* Ca$_{4}$Cu$_{3}$Zn$_{2}$P$_{5}$ (space group P6$_{3}$/mmc): r2SCAN with spin–orbit coupling (remark: The undoped crystal's own electrons and holes change the coefficient by 10 μV/K or more up to 10¹⁹ per cm³ at 300 K, up to 10¹⁹ at 600 K and up to 10²⁰ at 900 K, and the second set's often at heavier doping and lower temperature too. Those values hang on the gap, and on giving electrons and holes the same relaxation time. r2SCAN usually makes a gap too narrow. HSE06 gives these bands a gap of 0.59 eV) intrinsic σ/τ along the a axis at 300 K 0.79 ×10¹⁸ per Ω m s, intrinsic σ/τ along the a axis at 600 K 4.6 ×10¹⁸ per Ω m s, intrinsic σ/τ along the a axis at 900 K 9.9 ×10¹⁸ per Ω m s
* titanium diphosphide (TiP$_{2}$) (space group Pnma): r2SCAN with spin–orbit coupling (remark: The undoped crystal's own electrons and holes change the coefficient by 10 μV/K or more up to 10²¹ per cm³ at 300 K, up to 10²¹ at 600 K and up to 10²¹ at 900 K, and the second set's often at heavier doping and lower temperature too. Those values, of which some even have their sign reversed, hang on the overlap, and on giving electrons and holes the same relaxation time. r2SCAN can close a real gap. HSE06 gives these bands no gap) undoped conductivity σ along lattice vector c divided by scattering time τ at 300 K 57 ×10¹⁸ per Ω m s, undoped conductivity σ along lattice vector c divided by scattering time τ at 600 K 57 ×10¹⁸ per Ω m s, undoped conductivity σ along lattice vector c divided by scattering time τ at 900 K 59 ×10¹⁸ per Ω m s
* potassium tetrachloropalladate (K$_{2}$PdCl$_{4}$) (space group P4/mmm): r2SCAN with spin–orbit coupling ratio of electrical conductivity to relaxation time at 900 K without doping 0.00064 ×10¹⁸ per Ω m s
* Ag$_{3}$SiP$_{7}$ (space group P2$_{1}$/m): r2SCAN with spin–orbit coupling (remark: The undoped crystal's own electrons and holes change the coefficient by 10 μV/K or more up to 10¹⁸ per cm³ at 600 K and up to 10¹⁹ at 900 K, and the second set's often at heavier doping and lower temperature too. Those values hang on the gap, and on giving electrons and holes the same relaxation time. r2SCAN usually makes a gap too narrow. HSE06 gives these bands a gap of 0.96 eV) ratio of electrical conductivity to relaxation time at 300 K without doping 2.6e-05 ×10¹⁸ per Ω m s, ratio of electrical conductivity to relaxation time at 600 K without doping 0.022 ×10¹⁸ per Ω m s, ratio of electrical conductivity to relaxation time at 900 K without doping 0.27 ×10¹⁸ per Ω m s
* Sr2CaIn2As4 (space group C2/m): HSE06 with spin–orbit coupling intrinsic conductivity normalised by the scattering time τ along the axis of highest σ at 600 K 0.0085 ×10¹⁸ per Ω m s, intrinsic conductivity normalised by the scattering time τ along the axis of highest σ at 900 K 0.17 ×10¹⁸ per Ω m s, undoped σ/τ along the second-best conducting axis at 600 K 0.0065 ×10¹⁸ per Ω m s, undoped σ/τ along the second-best conducting axis at 900 K 0.12 ×10¹⁸ per Ω m s, lowest principal conductivity over scattering time at 600 K without doping 0.0021 ×10¹⁸ per Ω m s, lowest principal conductivity over scattering time at 900 K without doping 0.036 ×10¹⁸ per Ω m s
* Sb$_{8}$Se$_{3}$S$_{9}$ (space group P$\bar{1}$): r2SCAN with spin–orbit coupling (remark: The undoped crystal's own electrons and holes change the coefficient by 10 μV/K or more up to 10¹⁸ per cm³ at 900 K, and the second set's often at heavier doping and lower temperature too. Those values hang on the gap, and on giving electrons and holes the same relaxation time. r2SCAN usually makes a gap too narrow. In the DFT code and without spin-orbit coupling, HSE06 gives these bands a gap of 1.68 eV) intrinsic conductivity normalised by the scattering time τ along the axis of highest σ at 600 K 9.6e-05 ×10¹⁸ per Ω m s, intrinsic conductivity normalised by the scattering time τ along the axis of highest σ at 900 K 0.010 ×10¹⁸ per Ω m s, undoped σ/τ along the second-best conducting axis at 600 K 2.8e-05 ×10¹⁸ per Ω m s, undoped σ/τ along the second-best conducting axis at 900 K 0.0028 ×10¹⁸ per Ω m s, lowest principal conductivity over scattering time at 600 K without doping 7.5e-06 ×10¹⁸ per Ω m s, lowest principal conductivity over scattering time at 900 K without doping 0.00076 ×10¹⁸ per Ω m s
* Tl$_{2}$PbZrSe$_{4}$ (space group C2/c): r2SCAN with spin–orbit coupling (remark: The undoped crystal's own electrons and holes change the coefficient by 10 μV/K or more up to 10¹⁸ per cm³ at 900 K, and the second set's often at heavier doping and lower temperature too. Those values hang on the gap, and on giving electrons and holes the same relaxation time. r2SCAN usually makes a gap too narrow. HSE06 gives these bands a gap of 0.82 eV) ratio of electrical conductivity to relaxation time at 300 K without doping 3.9e-06 ×10¹⁸ per Ω m s, ratio of electrical conductivity to relaxation time at 600 K without doping 0.0052 ×10¹⁸ per Ω m s, ratio of electrical conductivity to relaxation time at 900 K without doping 0.075 ×10¹⁸ per Ω m s
* CuInSeS (space group I2$_{1}$2$_{1}$2$_{1}$): r2SCAN with spin–orbit coupling (remark: The undoped crystal's own electrons and holes change the coefficient by 10 μV/K or more up to 10¹⁸ per cm³ at 300 K, up to 10¹⁹ at 600 K and up to 10²⁰ at 900 K, and the second set's often at heavier doping and lower temperature too. Those values, of which some even have their sign reversed, hang on the gap, and on giving electrons and holes the same relaxation time. r2SCAN usually makes a gap too narrow. HSE06 gives these bands a gap of 0.97 eV) undoped conductivity σ along lattice vector c divided by scattering time τ at 300 K 0.036 ×10¹⁸ per Ω m s, undoped conductivity σ along lattice vector c divided by scattering time τ at 600 K 0.56 ×10¹⁸ per Ω m s, undoped conductivity σ along lattice vector c divided by scattering time τ at 900 K 1.6 ×10¹⁸ per Ω m s
* Ge$_{3}$Si$_{13}$ (space group P1): r2SCAN with spin–orbit coupling (remark: The undoped crystal's own electrons and holes change the coefficient by 10 μV/K or more up to 10¹⁹ per cm³ at 900 K, and the second set's often at heavier doping and lower temperature too. Those values hang on the gap, and on giving electrons and holes the same relaxation time. r2SCAN usually makes a gap too narrow. HSE06 gives these bands a gap of 1.06 eV) ratio of electrical conductivity to relaxation time at 600 K without doping 0.010 ×10¹⁸ per Ω m s, ratio of electrical conductivity to relaxation time at 900 K without doping 0.20 ×10¹⁸ per Ω m s
* Te$_{3}$Se$_{4}$ (space group C2/m): HSE06 with spin–orbit coupling ratio of electrical conductivity to relaxation time at 300 K without doping 98 ×10¹⁸ per Ω m s, ratio of electrical conductivity to relaxation time at 600 K without doping 95 ×10¹⁸ per Ω m s, ratio of electrical conductivity to relaxation time at 900 K without doping 92 ×10¹⁸ per Ω m s
* Sr$_{5}$Te$_{4}$S (space group I4/mmm): r2SCAN with spin–orbit coupling ratio of electrical conductivity to relaxation time at 900 K without doping 6.9e-05 ×10¹⁸ per Ω m s
* Zn$_{2}$TeSe (space group P$\bar{4}$m2): HSE06 with spin–orbit coupling ratio of electrical conductivity to relaxation time at 900 K without doping 6.5e-05 ×10¹⁸ per Ω m s
* germanium monosulfide (GeS) (space group P2$_{1}$/m): HSE06 with spin–orbit coupling lowest principal conductivity over scattering time at 300 K without doping 5e-05 ×10¹⁸ per Ω m s, lowest principal conductivity over scattering time at 600 K without doping 0.012 ×10¹⁸ per Ω m s, lowest principal conductivity over scattering time at 900 K without doping 0.098 ×10¹⁸ per Ω m s
* 2H-gallium antimonide: HSE06 with spin–orbit coupling intrinsic σ/τ along the a axis at 300 K 7.2e-05 ×10¹⁸ per Ω m s, intrinsic σ/τ along the a axis at 600 K 0.026 ×10¹⁸ per Ω m s, intrinsic σ/τ along the a axis at 900 K 0.25 ×10¹⁸ per Ω m s, undoped conductivity σ along lattice vector c divided by scattering time τ at 300 K 1.1e-05 ×10¹⁸ per Ω m s, undoped conductivity σ along lattice vector c divided by scattering time τ at 600 K 0.0062 ×10¹⁸ per Ω m s, undoped conductivity σ along lattice vector c divided by scattering time τ at 900 K 0.098 ×10¹⁸ per Ω m s
* alpha-tin: HSE06 with spin–orbit coupling ratio of electrical conductivity to relaxation time at 300 K without doping 0.84 ×10¹⁸ per Ω m s, ratio of electrical conductivity to relaxation time at 600 K without doping 3.4 ×10¹⁸ per Ω m s, ratio of electrical conductivity to relaxation time at 900 K without doping 7.3 ×10¹⁸ per Ω m s
* SbTe (space group P-3m1): HSE06 with spin–orbit coupling intrinsic σ/τ along the a axis at 300 K 5.4 ×10¹⁸ per Ω m s, intrinsic σ/τ along the a axis at 600 K 7.4 ×10¹⁸ per Ω m s, intrinsic σ/τ along the a axis at 900 K 10 ×10¹⁸ per Ω m s